Task: estimate the HSE result for Mo3As2O12 in P21/c (remark: without LO-TO splitting).
Answer: highest Γ-point phonon frequency 1058 cm^-1

Task: estimate the r²SCAN result for sodium aluminum sulfide (NaAlS<sub>2</sub>) in #122.
Answer: theoretical density 2.10 g/cm³, energy relative to competing phases -56 meV atom⁻¹ and cohesive energy 4.07 eV atom⁻¹

Q: What does r2SCAN+rVV10 give for Rb2Sn2O3 in R-3m?
A: The net spin moment is 0.00 Bohr magnetons per atom.

Q: What does r2SCAN+rVV10 give for AgCuHgGeS<sub>4</sub> in #82?
A: The volume per atom is 21.1 Å³ per atom.

Q: What does r²SCAN give for the Ba-Ag-Ga compound BaAg<sub>4</sub>Ga<sub>2</sub> in #65?
A: The theoretical density is 7.73 g/cm³, the energy relative to competing phases is 25 meV atom⁻¹, the cohesive energy is 2.97 eV atom⁻¹ and the density of states at the Fermi energy is 0.37 per eV per atom.

Q: What does r²SCAN give for a BaLaMgRuO<sub>6</sub>(112) slab in #8?
A: The specific surface energy is 1.29 J/m2.

Q: What does r²SCAN give for tin selenide (Sn<sub>3</sub>Se<sub>4</sub>) in #55?
A: The bulk modulus is 14 GPa.

Task: estimate the r2SCAN+rVV10 result for Hg<sub>3</sub>HfTe<sub>2</sub>Cl<sub>6</sub> in #14.
Answer: theoretical density 5.97 g/cm³, energy relative to competing phases -47 meV atom⁻¹ and cohesive energy 3.09 eV atom⁻¹

Q: What does r2SCAN+rVV10 give for the (11-20) surface of HgIn4As4Se in R3m?
A: The ionization energy is 5.24 eV.

Q: What does r²SCAN give for Ca₂AuN in Cmcm?
A: The theoretical density is 6.16 g/cm³, the energy relative to competing phases is -39 meV atom⁻¹, the cohesive energy is 4.02 eV atom⁻¹ and the density of states at the Fermi energy is 0.07 per eV per atom.

Task: estimate the r²SCAN result for the La-Ni-Rh compound LaNi<sub>3</sub>Rh<sub>2</sub> in #65.
Answer: ρ<sub>ph</sub>(300 K) along the best-conducting direction (r2SCAN, SOC-corrected where applicable) 24.34 uOhm cm

Q: What does r2SCAN with the coupling to phonons give for the Ac-Ir-Ga compound AcIr<sub>3</sub>Ga<sub>2</sub> in #191?
A: The electronic specific heat coefficient γ calculated with r2SCAN is 14.95 mJ/(mol K²).